Simulation summary

Task: estimate the r²SCAN result for GaSbO4 in P21/c (at 600 K).
Answer: frequency at 50% cumulative lattice thermal conductivity 102 cm⁻¹ and frequency at 90% cumulative lattice thermal conductivity 271 cm⁻¹

Q: What does r2SCAN+U give for V2NbO6 in P1, no. 1 (at a temperature of 300 K)?
A: The frequency at 50% cumulative lattice thermal conductivity is 76 cm⁻¹ and the frequency at 90% cumulative lattice thermal conductivity is 230 cm⁻¹.

Task: estimate the r²SCAN result for V2PtBaO8 in C2/m, no. 12 (remark: without LO-TO splitting).
Answer: highest phonon wavenumber at q = 0 (without LO–TO splitting) 969 cm⁻¹

Task: estimate the r²SCAN result for Au3O4 in P21/c, no. 14.
Answer: u_rms(Au) along a at 298 K 0.090 Å, RMS atomic displacement (Au, b axis, 298 K) 0.074 Å, root mean square atomic displacement (Au, ∥ c, 298 K) 0.076 Å, u_rms(O) along a at 298 K 0.109 Å, RMS atomic displacement (O, b axis, 298 K) 0.089 Å and root mean square atomic displacement (O, ∥ c, 298 K) 0.091 Å

Task: estimate the r2SCAN + SOC result for free carriers (electrons) in ScBiSe3 in P21/m, no. 11 (remark: The undoped crystal's own electrons and holes change the coefficient by 10 μV/K or more up to 10¹⁸ per cm³ at 600 K and up to 10¹⁹ at 900 K, and the second set's often at heavier doping and lower temperature too. Those values hang on the gap, and on giving electrons and holes the same relaxation time. r2SCAN usually makes a gap too narrow. HSE06 gives these bands a gap of 0.84 eV).
Answer: Seebeck coefficient S at T = 900 K and doping concentration 1e+18 cm⁻³ -105 μV K⁻¹, Seebeck coefficient S at T = 900 K and doping concentration 1e+19 cm⁻³ -360 μV K⁻¹, Seebeck coefficient S at T = 900 K and doping concentration 1e+20 cm⁻³ -214 μV K⁻¹ and Seebeck coefficient S at T = 900 K and doping concentration 1e+21 cm⁻³ -60 μV K⁻¹

Task: estimate the r2SCAN+rVV10 result for RbBiS2 in R-3m.
Answer: volume 28 Å³ per atom

Q: What does r2SCAN+rVV10 give for Ba4Te3Se in Cmmm (at 600 K)?
A: The median MFP of heat-carrying phonons is 15 nm, the median velocity of the phonons responsible for heat conduction is 1.6 km s⁻¹ and the κ-weighted median phonon relaxation time is 7.7 ps.

Task: estimate the r2SCAN+rVV10 result for Sr6TeSe2S3 in C2/m.
Answer: square root of the per-axis mean-square displacement (MSD) of Sr at 298 K 0.096 Å, square root of the per-axis mean-square displacement (MSD) of Te at 298 K 0.092 Å, square root of the per-axis mean-square displacement (MSD) of Se at 298 K 0.095 Å and square root of the per-axis mean-square displacement (MSD) of S at 298 K 0.096 Å

Task: estimate the r²SCAN result for P2Te2O9 in Cc, no. 9 (at a temperature of 600 K).
Answer: phonon frequency below which 50% of the heat is carried for a grain size of 100 nm 48 cm⁻¹ and phonon frequency below which 90% of the heat is carried for a grain size of 100 nm 241 cm⁻¹

Q: What does r²SCAN give for CrB-type SrSi in Cmcm, no. 63?
A: The resistivity ρ at 300 K is 42 uOhm cm.

Task: estimate the HSE06 + SOC result for free carriers (electrons) in SnAg2TeS2 in Cmc21, no. 36.
Answer: (PF/τ)_max (300 K) 1.4 ×10¹⁰ W/(m K² s), (PF/τ)_max (600 K) 4.0 ×10¹⁰ W/(m K² s) and (PF/τ)_max (900 K) 9.0 ×10¹⁰ W/(m K² s)

Q: What does HSE give for the XPS Ti 2p3/2 signal of ordered inverse spinel TiMg2O4?
A: The E_B referred to the valence-band maximum (VBM) is 455.16 eV.